Simulation summary

Q: What does PBEsol on HSE06 geometries give for a Be atom occupying a Si lattice site in 3C-SiC (3C polytype, charge -1, spin 1/2, about C3v symmetry, nucleus: Si with 4 C at 1.86 to 1.90 Å, 4.87 Å from the atom with the most spin, mean of 3 alike) (remark: the isotropic part lacks core polarization)?
A: The isotropic ²⁹Si hyperfine coupling a is -5.02 MHz and the axial ²⁹Si hyperfine coupling b (A∥ = a + 2b) is -1.94 MHz.